DFT results

| Formula | Symmetry | Case | Method | Volume per atom [A^3/atom] |
|---|---|---|---|---|
| potassium nickel(IV) periodate (KNiIO6) | P-6c2 | non-spin-polarized | GGA-PBE | 15.1 |